Simulation summary

compound; symmetry; case; method; S Bader charge [e]; Bader atomic volume of sulfur [Å^3]
CoSi; P213; interstitial S, another low site, S next to 3 Co and 2 Si, host Co displaced off the lattice sites, 0.85 Å from the nearest ideal Co site; DFT (r2SCAN); -1.34; 14.2